{"formula": "fully passivated Si(100)-2×1 with one NH2 on each dimer atom along one side of the row and one H on each along the other", "case": "band of the antisymmetric C-H stretch of CH3 bonded to N (the higher in wavenumber of 2 such; 3 modes per cell) at the reacting site after the step N-H* + Hf(NEtMe)4 → N-Hf(NEtMe)3* + HNEtMe, cell area 1.2 nm²", "xc": "DFT-PBEsol", "remark": "the product may have lower forms", "harmonic wavenumber (intensity-weighted mean) [cm-1]": 2988}
{"formula": "SiC", "sg": "#186", "case": "B_i at the Si core of the vacancy-type Frank partial, 4H polytype, b = 1/4[0001], ξ along ⟨11-20⟩, faulted (0001) plane, lowest-energy core among those searched, 12.3 Å line length per defect", "xc": "HSE06 on r²SCAN geometries", "remark": "not checked against measurements", "transition level above the bulk valence band (+2/+1, in the bulk) [eV]": 1.48, "transition level above the bulk valence band (+1/-1, in the bulk) [eV]": 2.61}
{"formula": "CH2CO(ads) → CH2(ads) + CO(ads) on Rh(100)", "xc": "r²SCAN+rVV10//rev-vdW-DF2", "remark": "the same calculation in rev-vdW-DF2 missed its lab check", "activation barrier from the adsorbed reactant [eV]": 0.77, "energy of the transition state relative to the gas-phase reactant [eV]": -1.86}
{"formula": "H_i defect in amorphous In-Sn-Zn oxide, cation ratio In:Sn:Zn = 4:1:1", "case": "150-atom model no. 2, EF = E_CBM, chemical potential from ½H2", "xc": "DFT-HSE06", "remark": "a learned potential made the glass; not checked against measurements", "formation energy at the most stable site (charge +1) [eV]": -1.59, "formation energy at the most stable site (charge -1, counting only the hydride at -1) [eV]": 0.99}
{"formula": "bare Ta(110)", "case": "ordered monolayer of the phosphonic acid C8H19O3P (R-PO(OH)2 → RPO3H* + ½ H2, R = octyl)", "xc": "optB88-vdW on rev-vdW-DF2 geometries", "remark": "this kind of calculation missed its lab check", "packing density with the lowest energy per molecule (out of 3.72, 4.35 and 5.21) [molecules/nm²]": 3.72}
{"formula": "Si3H8* splitting into SiH3SiH2* and SiH3* on the (112) facet of tetragonal WSi2, Si-terminated, with 8.0 Cl per nm² preadsorbed", "case": "surface cell area 1.24 nm²", "xc": "harmonic transition-state theory on rev-vdW-DF2", "remark": "this method missed its lab check on clean surfaces' barriers; the layer has a lower arrangement that the search missed; the surface itself rearranges; counts from the reactant's rearranged layer; the top may be too high, as its layer is in a higher form than the reactant's; may include a further rebuilding of the surface", "log10 of the reaction probability per collision from the gas (300 °C, if the layer doesn't block it)": -20.7}
{"formula": "the gas-phase protolysis Si(OCH3)4 + HCOOH → Si(OCH3)3(OCHO) + CH3OH", "xc": "PW6B95-D3(BJ)//ωB97X-D3(BJ)", "remark": "the same calculation in ωB97M-V missed its lab check on activation energies", "activation enthalpy at 298 K (from separated reactants, singlet path) [kJ/mol]": 30.1}
{"formula": "zircon-type ZrSiO4", "case": "Al dopant on a Si site (Al_{Si}), charge 0, spin 1/2, about Cs symmetry, nucleus: O with 1 Si at 1.63 Å and 2 Zr at 2.13 to 2.31 Å, 2.8 Å from the atom with the most spin, mean of 2 alike", "xc": "DFT-HSE06", "remark": "a lower, rearranged state exists", "net p spin on the atom (in its PAW sphere) [electrons]": 0.026}
{"formula": "SiO2/Si(001) interface at a compressive biaxial strain of 1.5%", "case": "Si dangling bond (backed by three Si) (charge 0; spin moment 1 μB; 0.9 Å into the Si from the interface; nearest its centre are Si at 0.0 Å, Si at 2.3 Å and Si at 2.3 Å) in a stack", "xc": "PBEsol on HSE06 geometries", "remark": "atoms' shifts narrowly missed their lab check; one small model of the interface", "initial-state O 1s binding-energy shift caused by the defect (one atom 3.7 Å from the defect's centre) [eV]": 0.02, "initial-state Si 2p binding-energy shift caused by the defect (one atom 3.7 Å from the defect's centre) [eV]": 0.01, "initial-state Si 2p binding-energy shift caused by the defect (one atom 3.8 Å from the defect's centre) [eV]": 0.02, "initial-state Si 2p binding-energy shift caused by the defect (one atom 3.9 Å from the defect's centre) [eV]": 0.01, "initial-state Si 2p binding-energy shift caused by the defect (mean over 3 atoms 4.0 Å from the defect's centre) [eV]": -0.01, "initial-state Si 2p binding-energy shift caused by the defect (mean over 2 atoms 4.1 Å from the defect's centre) [eV]": -0.01}
{"formula": "bare wurtzite ZnO(10-10)", "case": "ordered monolayer of the sulfonic acid C6H6O3S (R-SO3H → RSO3* + H*, R = phenyl, H* on a surface anion), 3.98 molecules/nm², 2 per cell", "xc": "rev-vdW-DF2", "mean number of bonds to the surface [per molecule]": 1.5, "mean bond length from the molecule's O to the surface's Zn [Å]": 1.97}
{"formula": "Si3Ge (space group P-4m2) in which Sb replaces 1.56% of the Ge atoms (1.9×10²⁰ cm⁻³)", "case": "ordered alloy phase, periodic dopants in the neutral charge state, undoped r2SCAN lattice vectors, spin-orbit effects omitted", "xc": "DFT-r2SCAN", "remark": "the same calculation in HSE06 missed its lab check; the sampled k-points may miss some valleys", "Fermi level above the valence band edge [eV]": 0.758, "optical effective mass of the electrons [m_e]": 0.450, "unscreened plasma energy [eV]": 0.760}
{"formula": "a-In–Ga–Zn–O with cation ratio In:Ga:Zn = 3:1:1", "case": "In atom (with a share of the trapped electrons; neighbours O at 2.18, 2.19, 2.29 and 2.58 Å; nearest metal Zn at 2.72 Å; 2.22 Å from the defect) at an O vacancy holding one H (charge -1; as H on metal; the missing O was bonded to 2 In and 2 Zn; nearest metals Zn at 1.9 Å, In at 2.2 Å, In at 2.3 Å, Zn at 2.3 Å and Zn at 3.0 Å)", "xc": "HSE06 on r²SCAN geometries", "remark": "such values missed their lab check, which had only other elements; a learned potential made the glass; it may ionize in a larger cell; metals trap two of the electrons, and in HSE06 such forms are almost never as stable as charge +1; the sign means little, as η is near 1", "quadrupole coupling C_Q of ¹¹⁵In [MHz]": -343, "field-gradient asymmetry η": 0.88}
{"formula": "NbSi2", "sg": "P6222", "case": "W migration by the interstitial mechanism", "xc": "DFT-r2SCAN", "Bader charge of W (in the lowest state) [e]": -1.16, "magnetic moment of W (in the lowest state) [μB]": 0, "relaxation volume (in the lowest state) [Å³]": 26.3, "shortest W-Si distance (in the lowest state) [Å]": 2.28, "shortest W-Nb distance (in the lowest state) [Å]": 2.58}
{"formula": "amorphous indium zinc oxide with an atomic In:Zn ratio of 5:1", "case": "O atom (bonded to 2 In and 2 Zn; 2.96 Å from the defect) at interstitial H (charge -1; as a hydroxyl; nearest metals Zn at 2.3 Å, Zn at 2.6 Å, In at 2.7 Å, In at 2.7 Å and In at 3.0 Å)", "xc": "DFT-r2SCAN", "remark": "not checked against measurements; a learned potential made the glass; it may ionize in a larger cell; metals trap two of the electrons, and in HSE06 such forms are almost never as stable as charge +1; includes a lasting rearrangement of the glass; without the cell's charged background, about 0.2 eV higher per unit of positive charge; with the core hole its sign may differ", "initial-state O 1s binding-energy shift (relative to its element's mean in the defect-free film) [eV]": 0.69, "initial-state O 1s binding-energy shift (relative to the same atom without the defect) [eV]": 0.18}
{"formula": "zinc-blende GaAs", "sg": "F-43m", "case": "Si on As's site next to a vacancy of As, in its lowest form at each charge", "xc": "DD-r²SCAN", "transition level above valence band (+2/0) [eV]": 0.23, "pressure coefficient of the transition level's height above the valence band (+2/0) [meV/GPa]": -93, "pressure coefficient of the transition level's depth below the conduction band (+2/0) [meV/GPa]": 207}
{"formula": "a-In–Ga–Zn–O with cation ratio In:Ga:Zn = 1:4:1", "case": "In atom (bonded to 6 O; 3.61 Å from the defect) at an O vacancy with one H 3.1 Å away (charge -1; as H on metal; the missing O was bonded to 3 Ga; the metals nearest to the vacant site are Ga at 1.6 Å, Ga at 2.3 Å, Ga at 2.6 Å, Ga at 3.0 Å and Zn at 3.2 Å)", "xc": "LAK on r²SCAN geometries", "remark": "such values missed their lab check, which had only other elements; a learned potential made the glass; it may ionize in a larger cell; metals trap two of the electrons, and in HSE06 such forms are almost never as stable as charge +1; includes a lasting rearrangement of the glass; the sign means little, as η is near 1", "quadrupole coupling C_Q of ¹¹⁵In [MHz]": -133}